{"formula": "grain boundary diffusion of F along the Σ3(112)[1-10] symmetric tilt boundary of fcc Rh", "xc": "RPBE", "remark": "the same calculation in r2SCAN missed its lab check", "energy of F in the substitutional position above its ground-state configuration there [eV]": 0.00, "excess energy of the F_Rh–V_Rh defect complex over the most favorable F state there [eV]": 0.73, "relative energy of interstitial F, referenced to the most stable F state there [eV]": 0.48}
{"formula": "grain-boundary diffusion of F along the (11-22)[1-100] symmetric tilt boundary of hcp Ru", "xc": "r2SCAN meta-GGA", "remark": "this method missed its lab check", "energy of F in the substitutional position above its ground-state configuration there [eV]": 0.00, "relative energy of interstitial F, referenced to the most stable F state there [eV]": 1.08}
{"formula": "F diffusion along the coincidence interface of Mo(110) with Si-terminated 3C-SiC(111)", "case": "matched at 6:5 surface cells, rotated by 19.5°, SiC strained by 2.3% and 0.2%", "xc": "r2SCAN meta-GGA", "remark": "this method missed its lab check; an idealized interface", "energy of F in the substitutional position above its ground-state configuration there [eV]": 0.27, "relative energy of interstitial F, referenced to the most stable F state there [eV]": 0.00}